- Ga$_4$N$_2$AsSb (No. 115): LDA calculated energy band gap 0.0 eV
- Mg$_2$In$_3$MnS$_8$ (No. 166), under 0.5 GPa pressure: HLE17 calculated energy band gap 0.0 eV